DFT results

r²SCAN predicts that the silicon carbide (1 0 0) surface (Pmma) (slab thickness = 9.0 Å) has an electron affinity of 4.09 eV. When SiC (4H, P63mc) is measured, the electron affinity is 3.2 eV.
PBE+D3(BJ) predicts that a sheet of Bi2InSbTe6 (Pm) (2 layers) (remark: doubtful) has an electron affinity of 5.05 eV.
GGA-PBE gives the SnSiO4 (0 1 0) surface (Cmmm) (slab thickness = 6.4 Å) an electron affinity of 5.83 eV.
PBE+D3(BJ) gives an isolated sheet of α-stannous oxide (P4/nmm) (layer count 3) an electron affinity of 3.80 eV. Measurements on SnO (P4/nmm) find an electron affinity of 3.8 eV (printed film about 4 nm thick, UPS).
HSE06@PBE gives the (001) surface of LiInO2 (I41/amd) (4.8 Å film) an electron affinity of 4.47 eV.
HSE06@PBE gives the (11-20) surface of PbCdSSe (R3m) (6.0 Å film) an electron affinity of 3.33 eV.
HSE06@PBE gives the wurtzite zinc sulphide (11-20) surface (P6_3mc) (slab thickness = 9.5 Å) an electron affinity of 3.12 eV. In experiments on ZnS (cubic, F-43m), the electron affinity is 3.9 eV (298 K).
LDA predicts that the Al4PAs2Sb (0 1 0) surface (Cm) (slab thickness = 4.1 Å) has an electron affinity of 3.98 eV.
r2SCAN+D3(BJ) gives an isolated sheet of vanadyl molybdate (P4/n) (1 ML) an electron affinity of 5.51 eV.
GGA-PBEsol predicts that the Al2CS (11-20) surface (P3m1) (slab thickness = 5.2 Å) has an electron affinity of 3.79 eV.
GGA-PBEsol gives the (11-20) surface of PbGe3 (P3m1) (4.2 Å film) an electron affinity of 4.30 eV.
LDA predicts that an isolated sheet of gallium(II) telluride has an electron affinity of 4.27 eV.
GGA-PBEsol predicts that a (001)-oriented film of magnesium telluride (~12 Å thick, outermost Te replaced by Se) has an electron affinity of 3.86 eV.
LDA predicts that the Zn5SSe2Te2 (11-20) surface (R3m) (slab thickness = 6.2 Å) has an electron affinity of 3.89 eV.
GGA-PBEsol predicts that a (11-20)-oriented film of In2PSb (~9 Å slab cut parallel to {110} of the cubic parent structure, with Bi occupying the outermost Sb sites) has an electron affinity of 3.74 eV.
LDA gives the calcium magnesium silicide (0 0 1) surface (Pnma) (slab thickness = 16.5 Å) an electron affinity of 2.71 eV.